Q: What does HISS give for incorporated water (one molecule, as H2O or two hydroxyls) in amorphous In-Ga-Zn-O with [In]:[Ga]:[Zn] = 2:1:2 (at a site beside a void where it rests at charge 0 as two hydroxyls, with O bonded to Zn at 1.90 Å, In at 2.18 Å, and O bonded to Zn at 2.06 Å, Zn at 2.16 Å, Zn at 2.22 Å) (remark: a learned potential made the glass; not checked against measurements, and a related check on crystals missed; one site in one model; includes a lasting rearrangement of the glass)?
A: The energy as two hydroxyls less that as the whole molecule is -0.20 eV.

Task: estimate the DFT (r2SCAN) result for silicon interstitial at the Lomer edge dislocation in elemental silicon (Fd3̄m) (Burgers vector 1/2⟨110⟩, line along ⟨110⟩, glide plane (001), core structure: 5/7 ring, one defect per 15.4 Å of line) (remark: the crystal between the cell's cores is strongly sheared).
Answer: distance of its best site from the core's centre (charge 0) 1.3 Å and excess Voronoi volume of its best site in the clean core (charge 0) 9.0 %

Task: estimate the r²SCAN+rVV10 result for SiMe4 adsorbed on TiN(111), with a full layer of NH in the places of the next N (molecular adsorbate, areal density 1.08 nm⁻²) (remark: an idealized termination).
Answer: deformation energy of the surface 0.01 eV, deformation energy of the adsorbate 0.00 eV, interaction energy of the deformed adsorbate and surface -0.46 eV and nonlocal dispersion term of the adsorption energy -0.34 eV

Task: estimate the DFT (r2SCAN) result for the point defect Ti_{Ni} in dinickel silicide (Pnma) (Ni site, Wyckoff 4c, nearest neighbor Si, dNN = 2.32 Å).
Answer: relaxation volume (192-site supercell) 8.1 Å³, distance from the defect atom to the nearest Si atom 2.52 Å and Bader charge of the Ti defect atom 1.39 e

Task: estimate the LAK on r²SCAN geometries result for a Ga atom (bonded to 5 O; 3.31 Å from the defect) at an O vacancy holding one H (charge +1; as H on metal; the missing O was bonded to 1 In, 1 Ga and 2 Zn; nearest metals Zn at 1.8 Å, In at 2.2 Å, Zn at 2.3 Å, Zn at 3.0 Å and Ga at 3.1 Å) in amorphous InGaZnO4 (cooled at 3 K/ps) (remark: such values missed their lab check; a learned potential made the glass).
Answer: quadrupole coupling C_Q of ⁷¹Ga 7.8 MHz

Q: What does HSE06 on r²SCAN geometries (VASP) give for Te on Ge's site at the coherent twin boundary on (111) in Ge (Fd-3m) (charge 0, relative to its site in the bulk) (remark: not checked against measurements; the reference site may not be converged; the charge may not stay on the guest; a lower structure may be missing)?
A: The site energy (1.2 Å from the fault's middle, in hexagonal stacking) is -0.114 eV and the site energy (2.1 Å from the fault's middle, in cubic stacking) is -0.402 eV.

Q: What does rev-vdW-DF2 give for S-site Sb in free-standing 2H-MoS₂ single layer (remark: such values missed their lab check)?
A: The transition level above valence band (+1/0) is -0.18 eV, the transition level below conduction band (+1/0) is 1.90 eV, the transition level relative to the vacuum level (+1/0) is -6.34 eV, the transition level above valence band (0/-1) is 0.73 eV, the transition level below conduction band (0/-1) is 1.00 eV and the transition level relative to the vacuum level (0/-1) is -5.43 eV.

Q: What does hybrid DFT (HSE06) give for interstitial hydrogen near the interface between amorphous ZrO₂ and the underlying amorphous Al₂O₃ (5.8 Å from interface 2 in a-ZrO₂, bonded to 1 O for q = +1 and to 2 Zr for q = -1) (remark: one site in one model; a metastable level; the glass itself may hold the carrier; the H stays a proton, with its electrons on the stack's own atoms; this method missed its lab check; includes rebonding)?
A: The vertical level above valence band of amorphous ZrO2 (charge 0 to +1) is 3.46 eV, the relaxation energy after the vertical transition (charge 0 to +1) is 1.15 eV and the mass-weighted displacement ΔQ between the charge states (+1/0) is 4.0 amu^½ Å.

Q: What does RPBE//rev-vdW-DF2 give for the surface reaction Co(CH₂CHCH₂)_ads → Co(CH₂CHCH)_ads + H_ads on CoAl(110), Al/Co termination (remark: this method puts whole depositions too far uphill; the program warned about an electronic state)?
A: The reaction energy (each species adsorbed separately) is 0.35 eV.

Task: estimate the B2GP-PLYP-D3(BJ)//ωB97X-D3(BJ) result for dissociative electron attachment to gas-phase FeOCl yielding Cl⁻ and FeO (remark: not checked against measurements; the double hybrid and the other functionals disagree; a ground state's spin is unsure).
Answer: thermochemical threshold energy at 0 K 1.15 eV

Task: estimate the rev-vdW-DF2//r²SCAN+rVV10 result for the removal of one surface atom as Ru(g) on clean Ru(0001) surface after uptake of 11.9 N atoms/nm² (surface unit cell of 0.76 nm²) (remark: not checked against measurements; a rebuilt layer, which a real surface needn't reach; an upper bound).
Answer: removal energy (at the easiest site found, with any ligands taken from the surface) 8.51 eV

Q: What does DFT (r2SCAN) give for an O atom (bonded to 4 Zn; 3.41 Å from the defect) at an O vacancy (charge 0; the missing O was bonded to 1 Ga and 3 Zn; nearest metals Zn at 1.5 Å, Ga at 1.7 Å, Zn at 2.0 Å, Zn at 3.1 Å and Zn at 3.2 Å) in amorphous gallium zinc oxide with an atomic Ga:Zn ratio of 1:2 (remark: such values missed their lab check; a learned potential made the glass)?
A: The quadrupole coupling C_Q of ¹⁷O is 2.91 MHz and the field-gradient asymmetry η is 0.56.